Computed values

When ordered Al0.25Ga0.75P0.25As0.5Sb0.25 in Cm, No. 8 is calculated with HSE06+D3(BJ)-ATM (remark: doubtful: it includes the strain energy of another functional's geometry), the energy of mixing from Ga4PAs2Sb and Al4PAs2Sb in the P-42m structure is 1.282 meV/atom.